Simulation summary

At the r2SCAN+rVV10//rev-vdW-DF2 level, the reaction Si2H6* → SiH3SiH2* + H* on Mo(321) precovered with 7.2 Cl per nm² (1.11 nm² cell) (remark: the same calculation in rev-vdW-DF2 missed its lab check on clean surfaces' barriers; the layer rearranges into a higher form than its reference, and a lower one may exist) shows an energy of the transition state relative to the gas-phase reactant of -1.09 eV.